Hf2IrAu3 intermetallic [P4mm, tetragonal] by r2SCAN => number of electrons in occupied 5d states per Hf atom 3.0, band center ε_5d − EF of occupied Hf states -3.28 eV, number of electrons in occupied 5d states per Ir atom 8.1, band center ε_5d − EF of occupied Ir states -2.51 eV, number of electrons in occupied 5d states per Au atom 9.5, band center ε_5d − EF of occupied Au states -5.44 eV
Ca4MgAg [P4/mmm] by r2SCAN => G 12.6 GPa, E-modulus 32.3 GPa, lateral contraction ratio ν 0.28, mass density 2.46 g cm⁻³, bulk modulus of elasticity 24.8 GPa, A^U 0.54
C15HClF10N2O2 [Cmc21, orthorhombic] by r²SCAN+rVV10 => formation energy per atom -0.70 eV atom⁻¹
titanium molybdenum boride TiMoB3 [Cmcm, orthorhombic] by r2SCAN => formation energy per atom -0.86 eV atom⁻¹
FeLiPO4 [Pnma, orthorhombic] by r²SCAN+U => CBM effective mass 5.60 m_e
Mo5Mn intermetallic [Cmmm, orthorhombic] by r2SCAN => mean combined spin moment of each Mn atom and the polarization it induces 2.23 Bohr magnetons
magnesium palladium silicide Mg5Pd10Si16 [F-43m, cubic] by r2SCAN => K0 125 GPa
NaPuWO8Se [I-4, tetragonal] by HSE06 => computed Eg^dir 2.93 eV
MgAu2Al [P4/mmm] by r2SCAN => Al NQCC (absolute value) 3.18 MHz, highest nuclear quadrupole resonance frequency of aluminum 0.953 MHz
yttrium gallium telluride YGaTe3 [Ama2, orthorhombic] by r²SCAN+rVV10 (remark: elastically unstable) => mass density 5.04 g cm⁻³
silver gold phosphide AgAuP4 [Cmmm, orthorhombic] by r2SCAN => volume per atom 19.6 Å3/atom
Zr2InAl2 intermetallic [P4/mbm, tetragonal] by r2SCAN => elastic modulus c11 177 GPa, elastic modulus c12 67.7 GPa, elastic modulus c13 79.5 GPa, elastic modulus c33 146 GPa, elastic modulus c44 101 GPa, elastic modulus c66 73.2 GPa
Zn2In2F7 [C2/m] by r2SCAN => number of electrons in occupied 3d states per Zn atom 10, band center ε_3d − EF of occupied Zn states -7.21 eV, number of electrons in occupied 5s states per In atom 1.2, band center ε_5s − EF of occupied In states -4.21 eV, number of electrons in occupied 5p states per In atom 0.7, band center ε_5p − EF of occupied In states -5.80 eV
Ba2Pd intermetallic [Pnma, orthorhombic] by r2SCAN => optical dielectric constant (real part, 633 nm) 0.72, ε2 at 633 nm 7.6
Remeika phase Sn13Ir4Sr3 by r2SCAN => N(EF) with SOC 0.49 per eV per atom
rubidium americium iodide RbAmI6 [P-1, triclinic] by r²SCAN+rVV10 => Nv at room temperature 5.3e+19 cm^-3, energy separation to the next valence band of the same spin 0.04 eV, absolute energy difference between the majority- and minority-spin VBMs 0.28 eV